First-principles data

Within r2SCAN meta-GGA, HfNbSn in I4mm is found to have an unscreened Drude ħω_p of 2.26 eV, a minimum principal-axis bare plasma energy ħω_p,min of 1.59 eV, a lowest plasmon frequency of 17.88 eV, a solar energy absorption of an opaque layer of 46 %, a luminous transmittance of a 10 nm thick film of 20 % and a spectral width of the hyperbolic regime of 0.00 eV.